First-principles data

Compound & Case & Method & Remark & Result \\
\hline
amorphous HfO2 with 6.7 OH/nm² & (cyclopentadienyl)indium adsorbed on a full inhibitor layer of (dimethylamino)trimethylsilane (bound by SiMe3(NMe2) + H* → SiC3H9* + C2H7N; 2.5 per nm²), less one molecule per cell,, 1.19 nm² cell & transition-state theory on rev-vdW-DF2//r²SCAN+rVV10 & not checked against measurements; one patch of a glass that a learned potential made; with estimated vibrations & Arrhenius activation energy of molecular desorption (250 °C) 0.50 eV; log10 of the rate constant of molecular desorption in s⁻¹ (150 °C) 10.1; log10 of the rate constant of molecular desorption in s⁻¹ (250 °C) 11.3; log10 of the rate constant of molecular desorption in s⁻¹ (350 °C) 12.1 \\
W (110), bare & tetraisopropoxohafnium adsorbed on a full inhibitor layer of aniline (bound by aniline → C6H6N* + ½ H2; 2.7 per nm²), less one molecule per cell,, 1.48 nm² cell & transition-state theory on rev-vdW-DF2//r²SCAN+rVV10 & not checked against measurements; with estimated vibrations & Arrhenius activation energy of molecular desorption (250 °C) 1.03 eV; log10 of the rate constant of molecular desorption in s⁻¹ (150 °C) 10.3; log10 of the rate constant of molecular desorption in s⁻¹ (250 °C) 12.7 \\
Ru (0001), bare & tricarbonyl(trimethylenemethane)ruthenium adsorbed on a full inhibitor layer of diethyl disulfide (bound by Et2S2 → 2 C2H5S*; 2.5 per nm²), less one molecule per cell,, 1.57 nm² cell & transition-state theory on r²SCAN+rVV10 & not checked against measurements; with estimated vibrations & Arrhenius activation energy of molecular desorption (250 °C) 1.58 eV; log10 of the prefactor of molecular desorption in s⁻¹ (250 °C) 18.2; log10 of the rate constant of molecular desorption in s⁻¹ (150 °C) -0.6; log10 of the rate constant of molecular desorption in s⁻¹ (250 °C) 3.0; log10 of the rate constant of molecular desorption in s⁻¹ (350 °C) 5.4 \\
clean TiN(100) & dicobalt hexacarbonyl tert-butylacetylene adsorbed on a full inhibitor layer of aniline (bound by aniline → C6H6N* + ½ H2; 4.5 per nm²), less one molecule per cell,, 1.78 nm² cell & transition-state theory on optB88-vdW//r²SCAN+rVV10 & not checked against measurements; with estimated vibrations & Arrhenius activation energy of molecular desorption (250 °C) 0.97 eV; log10 of the rate constant of molecular desorption in s⁻¹ (150 °C) 7.4; log10 of the rate constant of molecular desorption in s⁻¹ (250 °C) 9.6; log10 of the rate constant of molecular desorption in s⁻¹ (350 °C) 11.1 \\
amorphous SiO2 with 4.1 OH/nm² & H2O adsorbed on a full inhibitor layer of CF3COOH (bound by CF3COOH + OH* → C2O2F3* + H2O; 3.4 per nm²), 1.45 nm² cell & transition-state theory on rev-vdW-DF2//r²SCAN+rVV10 & r2SCAN+rVV10 missed its lab check on layers' densities and losses; one patch of a glass that a learned potential made; the slab has a lower form & Arrhenius activation energy of molecular desorption (250 °C) 0.45 eV; log10 of the rate constant of molecular desorption in s⁻¹ (150 °C) 10.5; log10 of the rate constant of molecular desorption in s⁻¹ (250 °C) 11.6; log10 of the rate constant of molecular desorption in s⁻¹ (350 °C) 12.3; log10 of the rate constant of molecular desorption in s⁻¹ (450 °C) 12.7 \\